We ran r2SCAN on HSE06 geometries on a fluorine interstitial defect next to a nitrogen dopant on a carbon site (F_i–N_C) in 4H-carborundum [P63mc] (4H polytype, charge +1, spin 1/2, on the quasi-cubic site of C, about Cs symmetry, nucleus: F with 2 Si at 1.63 to 2.00 Å, part of the defect, 1.95 Å from the atom with the most spin) (remark: this charge is never the stable one; in a test radical the isotropic part was over 25% off the all-electron value) and found that its a_iso(¹⁹F) is 521 MHz and its axial component b of the fluorine-19 hyperfine interaction (A∥ = a_iso + 2b) is 165 MHz.
When a fluorine interstitial defect next to an aluminum dopant on a gallium site (F_i–Al_Ga) in monoclinic indium gallium zinc oxide (InGaZnO4) [P2/m] (Ga and Zn ordered in rows, charge +2, spin 3/2, about C1 symmetry, nucleus: F with 1 Al at 1.84 Å and 2 Zn at 2.01 to 2.03 Å, part of the defect, 2.28 Å from the atom with the most spin) is calculated with r2SCAN on HSE06 geometries (remark: in a test radical the isotropic part was over 25% off the all-electron value), the a_iso(¹⁹F) is -0.06 MHz and the axial component b of the fluorine-19 hyperfine interaction (A∥ = a_iso + 2b) is -12.0 MHz.